Simulation summary

tetragonal As2Os2Sr (No. 139) by r²SCAN → bulk modulus 90 GPa